Computed values

## transfer of CH2CHCHCH from adsorbed Rh(CH2CHCHCH) to the Rh(100) surface, leaving a Rh adatom
rev-vdW-DF2 results
remark: this method puts whole depositions too far uphill
Δ_rE for separately adsorbed species: -0.07 eV